Relaxed structures from a DFT study of a free-standing (101) film of 8 cation layers cut from polar orthorhombic (Pca21) ZrO2; polar axis c, at +3% biaxial strain, bare

They can include metastable forms, forms that only their symmetry keeps from distorting, and reference structures, such as a clean host or a free molecule. Many lattices were held, and may come from another functional. Learned potentials proposed many of the starting structures, and made any amorphous part.

A film (32 O and 16 Zr atoms), relaxed in r2SCAN+rVV10:
48
Lattice="5.2141 0 0 0 7.545 0 0 0 26.9" pbc="T T F"
O 4.984 3.037 6.998
O 2.65 6.065 7.009
O 0.188 5.901 7.261
Zr 1.462 0.118 7.468
O 2.305 2.064 7.526
Zr 1.311 4.185 7.48
O 4.829 0.55 8.292
Zr 4.047 2.412 8.695
Zr 4.003 6.016 8.722
O 2.754 4.278 9.016
O 0.151 4.152 9.206
O 2.269 7.298 9.211
O 2.75 2.123 10.523
O 4.826 6.594 10.547
O 0.166 1.929 10.735
Zr 1.48 3.837 10.867
Zr 1.394 0.237 11.024
O 2.211 5.698 11.379
O 4.816 4.154 11.911
Zr 4.025 2.108 12.33
Zr 4.057 5.979 12.438
O 2.745 0.397 12.606
O 0.129 0.171 12.776
O 2.243 3.28 12.756
O 4.85 2.621 14.146
O 2.736 5.731 14.125
O 0.139 5.505 14.295
Zr 1.449 7.466 14.463
Zr 1.417 3.788 14.57
O 2.208 1.748 14.989
O 4.817 0.205 15.521
Zr 4.001 5.667 15.876
Zr 4.085 2.068 16.035
O 2.771 3.974 16.166
O 0.141 3.78 16.378
O 2.218 6.856 16.355
O 2.755 1.753 17.696
O 4.877 6.152 17.689
O 0.144 1.628 17.886
Zr 1.438 3.498 18.205
Zr 1.395 7.439 18.178
O 2.222 5.358 18.608
Zr 3.917 1.723 19.422
O 4.908 3.843 19.373
Zr 4.068 5.79 19.431
O 2.795 0.006 19.64
O 2.374 2.87 19.902
O 0.042 7.387 19.892

A film (32 O and 16 Zr atoms), relaxed in r2SCAN+rVV10:
48
Lattice="5.2141 0 0 0 7.545 0 0 0 27.1" pbc="T T F"
O 4.946 2.974 7.024
O 2.483 5.966 7.233
O 2.416 1.895 7.302
Zr 1.471 0.149 7.602
Zr 1.045 4.296 7.596
O 5.2 6.053 7.628
Zr 3.884 2.292 8.674
O 0.161 0.917 8.941
O 2.577 4.056 8.953
Zr 3.748 5.808 9.091
O 2.625 0.042 9.25
O 5.194 4.017 9.372
O 5.031 6.454 10.607
O 2.924 2.231 10.665
Zr 1.237 0.346 10.915
Zr 1.563 3.795 10.962
O 2.628 5.596 11.003
O 0.345 2.084 11.343
O 2.649 0.325 12.416
O 0.222 4.445 12.413
Zr 4.059 5.937 12.524
Zr 3.905 1.956 12.651
O 2.684 3.627 12.836
O 0.032 0.075 12.852
O 2.65 5.982 14.126
O 0.092 2.401 14.223
Zr 1.299 4.053 14.398
Zr 1.423 0.133 14.469
O 0.058 5.712 14.55
O 2.825 1.601 14.616
O 2.876 3.99 15.778
O 5.167 0.386 15.949
Zr 3.851 5.721 15.977
Zr 4.151 2.214 16.13
O 0.212 3.839 16.415
O 2.341 7.092 16.386
O 2.631 2.08 17.68
O 4.756 6.116 17.792
Zr 1.091 7.509 17.957
O 5.194 1.784 18.088
O 2.105 5.396 18.424
Zr 1.153 3.605 18.453
O 2.433 0.106 19.484
Zr 3.617 1.772 19.475
Zr 3.784 5.911 19.506
O 4.666 3.997 19.561
O 4.876 7.507 19.972
O 2.149 2.974 20.076
